{"compound": "(11-20) Ga4CaBaP4 surface", "space_group": "P-3m1", "system": "slab thickness = 5.9 Å", "method": "DFT-PBE", "WF [eV]": 3.90}
{"compound": "SiGe3", "space_group": "P-4m2", "system": "neutral Cu interstitial, 32-atom cell, Si-rich", "method": "PET-OMat-S (machine-learned potential)", "E_f [eV]": 1.48}